## amorphous InGaZnO4 of low density (5.53 g/cm³), Zn atom (bonded to 3 O at 1.87 to 2.04 Å), defect-free, quenched sample 8
LAK on r2SCAN geometries results
remark: such values missed their lab check; a learned potential made the glass; the sign means little, as η is near 1
⁶⁷Zn C_Q: 46.3 MHz